First-principles data

- LaMnFePb2 (space group I-4m2): WC (remark: not the ground state) mean density of states in a window of roughly ±0.2 eV centred on E_F 1.035 states/eV per atom, spin polarization ratio near the Fermi energy -47.48 %, largest single-site spin moment (m_max) 3.620 μB
- trigonal W2CrSe4Te2 (space group P3m1, #156), -3.6% uniaxial strain along [0001], other dimensions held: rVV10 (remark: not the ground state; doubtful) strain energy per atom 5.949 meV atom⁻¹, σ (uniaxial, tension positive) -2.557 GPa
- KBaSb (space group F-43m): DFT (PBEsol) (remark: doubtful) hole conductivity effective mass (directional harmonic mean) 1.044 m₀
- K2NaInI4 (space group P2/m), +0.75% uniaxial strain along [010]: DFT (LDA) volume 37.7 Å³ per atom